DFT results

Formula; Space group; System; Theory; Result
tetragonal Mn3Ir2Pt10Ga; P4mm; middle pair; r2SCAN+rVV10; "N(E) within ~0.4 eV of EF 0.716 states/eV per atom; spin polarisation in the vicinity of the Fermi level 24.89 %; net μ_spin per cell 12.55 Bohr magnetons; largest local spin magnetic moment μ_spin 4.128 Bohr magnetons"
trigonal NaLiZnO2; P3m1; In replacing Zn, 1 in 9; AK13; "calculated widest gap in the density of states around EF 2.586 eV; calculated energy of the lowest unoccupied state relative to the highest occupied state 0.000 eV"
tetragonal SrMg6Al2; P4/mmm; -; optB88-vdW; N(E) within ~0.4 eV of EF 0.419 states/eV per atom
trigonal CuRhF6; P-31c; neutral Cu vacancy, 48-atom cell; r²SCAN; "avg. 1NN radial relaxation around the defect (+ outward, − inward) 0.057 Å; largest displacement magnitude among host-lattice atoms 0.092 Å"